Calculated properties

- BiGeK in P63mc, hexagonal: GAM volume 38.1 Å³ per atom
- BiNb2S6 in C2/m, monoclinic, (001) plane strained biaxially by -1.5%: PET-MAD-S 1.6 (machine-learned potential) volume 23.5 Å³ per atom
- As2GaIn in Pmc21, orthorhombic: HSE12s volume 25.5 Å³ per atom
- Cr4TaTi in F-43m, cubic: SevenNet-0 (machine-learned potential) volume 13.7 Å³ per atom